DFT results

crystal; symmetry; system; theory; remark; result
C₁₀H₁₀Cl₄N₂Pt; C2/m; -; rVV10; doubtful; hole effective mass mh* harmonically averaged over directions 4.558 m0
Pd-Ag-Zn-Ga compound PdAgZnGa; F4̄3m; -; DFT-PBEsol; -; bulk modulus B0 137 GPa
Hf₂CoSi₂ (hafnium cobalt silicide); C2/m; -; DFT (r2SCAN); -; volume per atom 15.3 Å3/atom
N₂O; Pnma; under +3.38% shear between [001] and [100]; DD-r2SCANH; -; calculated band gap 10.86 eV
TiSn2PtTe8; Cm; -; hybrid DFT (HSE06); -; calculated band gap 0.00 eV
Ta-W compound Ta₃W₁₃; Amm2; +2% [010] uniaxial strain; OFR2; -; electronic density of states near the Fermi level (within about 0.4 eV) 0.400 states/eV per atom
La-Co-Ag compound La₄CoAg₂; C2/m; external pressure of 2 GPa; DFT-PBEsol; -; volume per atom 25.2 Å3/atom
La₂In₂Ge₂O; I4/mmm; -; SevenNet-0 (machine-learned potential); -; "shear modulus (VRH average) 24.48 GPa; E_Hill 63.52 GPa; C11 87.07 GPa; C12 22.56 GPa; C13 34.80 GPa; C33 122.7 GPa"
W-Ir-Co compound WIr₃Co₂; C2/m; -2.25% [001] uniaxial strain; BEEF-vdW; -; calculated band gap 0.00 eV
GdHgAsO; P4/nmm; -; MACE-MPA-0 (machine-learned potential); -; volume per atom 19.4 Å3/atom
FeN; F-43m; on the lattice of ZnN; DFT-PBEsol; -; magnetic moment per atom 0.00 μB/atom
Ce-Ni-Hg compound CeNiHg; P6̄2m; -; DFT (r2SCAN); -; volume per atom 20.3 Å3/atom
Pd-Co compound Pd₆Co; C2/m; -; hybrid DFT (HSE06); -; enthalpy of formation -0.22 eV per atom
NaTi2O4; Pnma; -; hybrid DFT (HSE06); -; largest atomic spin magnetic moment 0.452 Bohr magnetons
MgZnSe₂ (magnesium zinc selenide); P1; -; DFT (r2SCAN); -; energy relative to the ordered Pmc21 structure 2.004 meV atom⁻¹
Mg₂AgCl₅ (magnesium silver chloride); Cmcm; -; PBE0-1/3; -; minimum optical phonon frequency ω_min at the Γ point (imaginary modes negative) -32.06 cm⁻¹
Pb₃Ge₅ (lead germanide); R3m; -; hybrid DFT (HSE06); -; calculated band gap 0.00 eV
Ca2ZnCuO4; Cmmm; -; DFT-PBEsol; -; enthalpy of formation -1.99 eV per atom
RbKPb₂P₂ (rubidium potassium lead phosphide); P3m1; constrained to the RbKPb₂As₂ lattice; hybrid DFT (HSE06); -; calculated band gap 0.78 eV
MgZnNa₄Si₂Se₈; Amm2; external pressure of 3 GPa; hybrid DFT (HSE06); doubtful; hole effective mass mh* harmonically averaged over directions 0.957 m0
andalusite (Al₂SiO₅); -; external pressure of 16 GPa; DFT (r2SCAN); -; "hole effective mass mh* harmonically averaged over directions 3.379 m0; median optical transition energy 14.74 eV"
ZrSnPtSe₆ (zirconium tin platinum selenide); P3m1; ε_biax = +3% in the (0001) plane; HSE06+D3; -; "a 3.869 Å; unit cell dimension c 17.47 Å; D_calc 6.442 g cm⁻³; average distance from each atom to its closest neighbor 2.651 Å; shortest Se–neighbor distance in the first coordination shell 2.535 Å; longest Se–X distance (X = first-shell neighbor) 2.716 Å"
Co-Ir compound CoIr₃; Pm3̄m; ε_biax = -2.4% in the (001) plane; r2SCAN+rVV10; -; volume per atom 12.9 Å3/atom
W-Cu-Al compound WCuAl; Imma; -; PET-OMAD-S (machine-learned potential); -; minimum optical phonon frequency ω_min at the Γ point (imaginary modes negative) 86.88 cm⁻¹
Pt-Au-Bi compound Pt₃AuBi₈; R3̄; -; DFT-PBEsol; -; enthalpy of formation -0.19 eV per atom
NiBiNO; P4/nmm; -; DFT (r2SCAN); -; "a 3.767 Å; unit cell dimension c 7.588 Å; D_calc 9.182 g cm⁻³; average distance from each atom to its closest neighbor 2.130 Å; shortest Bi–neighbor distance in the first coordination shell 2.301 Å; longest Bi–X distance (X = first-shell neighbor) 2.301 Å"
PtS (platinum sulfide); P4₂/m; under +1.5% shear between [100] and [001]; DFT (r2SCAN); -; "E_strained − E_unstrained 0.574 meV atom⁻¹; shear stress τ 0.716 GPa"
Sr-Cu-Al compound Sr₂Cu₂Al; R3̄m; ε_biax = +1.2% in the (0001) plane; PET-OMat-S (machine-learned potential); -; "E_strained − E_unstrained 2.890 meV atom⁻¹; ⟨σ∥⟩ (tension positive) 1.203 GPa"
Nb₂SiC; P6₃/mmc; constrained to the Nb₂AlC lattice; r2SCAN-L; -; electronic density of states near the Fermi level (within about 0.2 eV) 0.581 states/eV per atom
Fe-Pd-Ni compound Fe₂PdNi₅; Pbam; ε_biax = +0.5% in the (001) plane; MACE-MPA-0 (machine-learned potential); -; volume per atom 11.9 Å3/atom
TiTaNiSi₅ (titanium tantalum nickel silicide); P4/mmm; -; hybrid DFT (HSE06); -; volume per atom 13.5 Å3/atom
HZn₂PSe₅; P1̄; -; DFT (r2SCAN); -; "D_calc 4.053 g cm⁻³; average distance from each atom to its closest neighbor 2.093 Å; a 6.544 Å; unit-cell edge length b 8.020 Å; unit cell dimension c 9.233 Å; first-shell ⟨d⟩ at the Se site 2.073 Å"